DFT results

We ran HSE06 hybrid DFT on an atomically thin sheet of ordered In0.5Ga0.5Se and found that its calculated minimum vertical band gap is 2.350 eV.